Simulation summary

When Ca2 Ga1 Mg3 in R-3m, no. 166 is calculated with r2SCAN meta-GGA, the C_abs/V of a small sphere in water (400–700 nm) is 29 μm²/μm³ and the C_abs/V of a small sphere in water (700–1350 nm) is 3.7 μm²/μm³.
When Pt2 Rh1 Zn1 in P4/mmm, no. 123 is calculated with r2SCAN meta-GGA, the C_abs/V of a small sphere in water (400–700 nm) is 16 μm²/μm³ and the C_abs/V of a small sphere in water (700–1350 nm) is 2.6 μm²/μm³.
When Hf2InP in R3m is calculated with r2SCAN meta-GGA, the C_abs/V of a small sphere in water (400–700 nm) is 13 μm²/μm³ and the C_abs/V of a small sphere in water (700–1350 nm) is 5.3 μm²/μm³.
When Al1 Fe1 Hf4 in P4/mcc, no. 124 is calculated with r2SCAN meta-GGA, the C_abs/V of a small sphere in water (400–700 nm) is 17 μm²/μm³ and the C_abs/V of a small sphere in water (700–1350 nm) is 5.9 μm²/μm³.
We ran r2SCAN meta-GGA on Al4 Rh1 Ru3 in P4/mmm, no. 123 and found that its C_abs/V of a small sphere in water (400–700 nm) is 23 μm²/μm³ and its C_abs/V of a small sphere in water (700–1350 nm) is 7.1 μm²/μm³.
When Mg3Ru2CuSn3 in P-62m is calculated with r2SCAN meta-GGA, the C_abs/V of a small sphere in water (400–700 nm) is 12 μm²/μm³ and the C_abs/V of a small sphere in water (700–1350 nm) is 6.3 μm²/μm³.
We ran r2SCAN meta-GGA on Ir3 Zr7 in P6_3mc, no. 186 and found that its C_abs/V of a small sphere in water (400–700 nm) is 14 μm²/μm³ and its C_abs/V of a small sphere in water (700–1350 nm) is 4.4 μm²/μm³.
When Au1 Nb2 in I4/mmm, no. 139 is calculated with r2SCAN meta-GGA, the C_abs/V of a small sphere in water (400–700 nm) is 13 μm²/μm³ and the C_abs/V of a small sphere in water (700–1350 nm) is 3.7 μm²/μm³.
We ran r2SCAN meta-GGA on Ni2 Sc2 Y1 in P4/mbm, no. 127 and found that its C_abs/V of a small sphere in water (400–700 nm) is 17 μm²/μm³ and its C_abs/V of a small sphere in water (700–1350 nm) is 4.9 μm²/μm³.
When B4 Pt5 Sr2 in C2/m, no. 12 is calculated with r2SCAN meta-GGA, the C_abs/V of a small sphere in water (400–700 nm) is 18 μm²/μm³ and the C_abs/V of a small sphere in water (700–1350 nm) is 6.8 μm²/μm³.
We ran r2SCAN meta-GGA on La4 Si3 in I-43d, no. 220 and found that its C_abs/V of a small sphere in water (400–700 nm) is 15 μm²/μm³ and its C_abs/V of a small sphere in water (700–1350 nm) is 5.6 μm²/μm³.
We ran r2SCAN meta-GGA on La2 Rh4 Sb1 Sn3 in P-4m2, no. 115 and found that its C_abs/V of a small sphere in water (400–700 nm) is 21 μm²/μm³ and its C_abs/V of a small sphere in water (700–1350 nm) is 7.1 μm²/μm³.
We ran r2SCAN meta-GGA on BaAu4Zn6 in P-6m2 and found that its C_abs/V of a small sphere in water (400–700 nm) is 18 μm²/μm³ and its C_abs/V of a small sphere in water (700–1350 nm) is 2.7 μm²/μm³.
When Sr2MgIr4Sn3 in P-4m2 is calculated with r2SCAN meta-GGA, the C_abs/V of a small sphere in water (400–700 nm) is 20 μm²/μm³ and the C_abs/V of a small sphere in water (700–1350 nm) is 5.5 μm²/μm³.
When Au2 Sn1 Zr1 in I4/mmm, no. 139 is calculated with r2SCAN meta-GGA, the C_abs/V of a small sphere in water (400–700 nm) is 13 μm²/μm³ and the C_abs/V of a small sphere in water (700–1350 nm) is 5.1 μm²/μm³.
When La1 Sb1 Y1 in I4/mmm, no. 139 is calculated with r2SCAN+rVV10, the C_abs/V of a small sphere in water (400–700 nm) is 15 μm²/μm³ and the C_abs/V of a small sphere in water (700–1350 nm) is 9.0 μm²/μm³.